Within r²SCAN, a Zn atom (with a share of the trapped electrons; neighbours O at 2.02, 2.04 and 2.05 Å; nearest metal In at 2.52 Å; 3.48 Å from the defect) at interstitial H (charge -1; as a hydroxyl; nearest metals Zn at 2.6 Å, Ga at 2.7 Å, In at 2.7 Å, Zn at 2.8 Å and Ga at 2.8 Å) in amorphous InGaZnO<sub>4</sub> (remark: such values missed their lab check; a learned potential made the glass; metals trap two of the electrons, and in HSE06 such forms are almost never as stable as charge +1) is found to have a C_Q (e²qQ/h) of ⁶⁷Zn of 29.3 MHz and an EFG tensor asymmetry of 0.45.

Within HSE06-D3(BJ)//r²SCAN+rVV10, the etch step (*O)2(*S)SiF + HF(g) + HF(g) → (*O)2SiF2 + *SH + HF(g) (HF breaking the Si-S back bond, with a second HF as the proton's relay; S in place of one of the site's O neighbours) on α-cristobalite SiO2(101) with 4.9 single silanols per nm² (1.63 nm² cell) is found to have a vacuum-referenced energy of the slab's lowest unoccupied state after reaction and desorption of any volatile product of -1.35 eV.

the Σ3 (112)[1-10] symmetric tilt grain boundary in diamond-cubic Si was studied in PBEsol (remark: from thin grains and few k-points, so it can be tenths of an eV off; a lower structure may exist; the cell has a built-in field), where its computed E<sub>g</sub> equals 0.83 eV.

The reaction [C2H5S]* + HfCp(NMe2)3 → NMe2* + [C2H5S]Hf(C5H5)(NMe2)2 (HfCp(NMe2)3 = (cyclopentadienyl)tris(dimethylamido)hafnium) at a full inhibitor layer of ethanethiol (bound by EtSH + OH* → C2H5S* + H2O; 3.3 per nm²) on amorphous HfO<sub>2</sub> surface with an OH density of 6.7 nm⁻² (1.19 nm² of surface per supercell) was studied in optB88-vdW//r²SCAN+rVV10 (remark: not checked against measurements; one patch of a glass that a learned potential made), where its E(adsorbed products) − E(separated reactants) equals -0.74 eV.

Within optB88-vdW//rev-vdW-DF2, Si(CH3)3(N(C(CH3)(NCH3))(CH3)) adsorbed on Ru(0001) (remark: the same calculation in rev-vdW-DF2 missed its lab check) is found to have an adsorption energy E<sub>ads</sub> (negative = bound) of -2.05 eV and a formation energy (gas-phase reference states: CH<sub>4</sub>, NH<sub>3</sub>, SiH<sub>4</sub>, H<sub>2</sub>) of 2.77 eV.